Simulation summary

## Cs2CuAsBr6 (space group Fm-3m, no. 225)
SevenNet-0 (machine-learned potential) results
remark: without LO-TO splitting
highest zone-center phonon: 160 cm-1

## Li2CuS2 (space group P-4m2, no. 115), P-4m2 ordering, 67% unlike pairs
vdW-DF2 results
volume: 18.6 Å³/atom

## zinc-blende CuF
LAK results
density of states within about 0.2 eV of the Fermi level: 1.329 states/eV per atom
mean Fermi velocity: 0.859 10⁵ m/s

## HfTi3S8 (space group Cm)
GGA-PBEsol results
calculated smallest direct gap: 0.648 eV

## WMo7N8 (space group P-6m2, no. 187), uniaxial strain ε = +0.5% along [0001]
GGA-PBEsol results
density of states within about 0.4 eV of the Fermi level: 0.397 states/eV per atom
energy relative to the unstrained cell: 0.545 meV/atom
uniaxial stress, positive in tension: 3.559 GPa

## GeSi5N8 (space group Pm), -2.25% biaxial strain in the (100) plane
DFT-LDA results
electron effective mass: 0.89 m_e

## W5Ir (space group Cmmm, no. 65), P = 7.5 GPa
PW91 results
density of states within about 0.2 eV of the Fermi level: 0.841 states/eV per atom

## CdPt7 (space group Fm-3m, no. 225), constrained to the GaPt7 lattice
GGA-PBEsol results
calculated band gap: 0.00 eV

## Au5Bi (space group R32, no. 155)
vdW-DF2 results
formation energy: 0.09 eV/atom

## MgZrAs2 (space group R-3m)
GGA-PBEsol results
calculated band gap: 0.00 eV

## WMoO6 (space group P4cc), at 5 GPa
GGA-PBE results
calculated smallest direct gap: 0.956 eV

## RuCoNi3Al5 (space group Amm2, no. 38)
PET-OMat-S (machine-learned potential) results
formation energy: -0.65 eV/atom